First-principles data

Crystal	Space group	System	Method	Remark	Result
IrIn3 (100) surface	Pnma, #62	thickness t = 7.5 Å	hybrid DFT (HSE06)	-	workfunction 4.04 eV
YZn2Ga	P6_3/mmc, #194	-	DFT (r2SCAN)	-	DOS within ~0.2 eV of EF 0.163 states/eV per atom
ordered In0.8Al0.2P0.6Sb0.2As0.2	Cm, #8	-	hybrid DFT (HSE06)	-	average nearest-neighbor distance around As (CN = 4) 2.593 angstrom; average nearest-neighbor distance around Sb (CN = 4) 2.741 angstrom
In4Ga3Te6Se	P-1, #2	-	MACE-MPA-0 (machine-learned potential)	-	formation energy -0.31 eV per atom
CaVGe3 (11-20) surface	P6_3/mmc, #194	thickness t = 12.3 Å	DFT (PBEsol)	-	calculated energy band gap 0.00 eV
Sr2RuAlO6	Fm-3m, #225	neutral V_Al, 40-site supercell	DFT-LDA	not the ground state; doubtful	total magnetization of the cell 4.984 Bohr magnetons; maximum site-projected spin moment 0.727 Bohr magnetons
Zr2WGe2	P4/mbm, #127	-	DFT (r2SCAN)	-	lattice constant a 6.816 angstrom; c-axis lattice parameter 3.824 angstrom; ρ 9.563 g/cm³; mean nearest-neighbour (NN) spacing 2.623 angstrom; shortest nearest-neighbor distance 2.545 angstrom
IrRhPd (10-10) surface	P-3m1, #164	thickness t = 7.0 Å	hybrid DFT (HSE06)	-	workfunction 5.01 eV
Sc7Cl12	R-3, #148	In_Sc (6-fold site), 1/14 substitution	DFT (r2SCAN)	-	lattice constant a 13.01 angstrom; c-axis lattice parameter 9.305 angstrom; mean dopant-site bond length (CN = 6) 2.973 angstrom; volume change per atom 7.485 %
Ti2GaN	P6_3/mmc, #194	Nb_Ti, 1/16 substitution	DFT-LDA	doubtful: it includes the strain energy of another functional's geometry	substitutional energy 1.02 eV
AsSe2	C2, #5	isolated sheet, 1-layer	r2SCAN+D3(BJ)	-	conduction band minimum below the vacuum level 3.44 eV
Fe3PtNi2	P4/mmm, #123	-	PBEsol+DMFT	-	largest local d moment surviving at long times in the paramagnet 2.465 Bohr magnetons; max. d-shell μ_inst 2.728 Bohr magnetons
θ-TaN	P-6m2	Lu substituting for Ta, 1 in 18	hybrid DFT (HSE06)	-	DOS within ~0.4 eV of EF 0.208 states/eV per atom
Sc2Ge (101) surface	P4/nmm, #129	thickness t = 10.6 Å	DFT (r2SCAN)	-	specific surface energy 1.64 J/m^2
Ta2MoS5Se	-	isolated sheet	hybrid DFT (HSE06)	doubtful	workfunction 6.10 eV
La2CoCrO6	R-3, #148	-	SOGGA	-	maximum site-projected spin moment 2.487 Bohr magnetons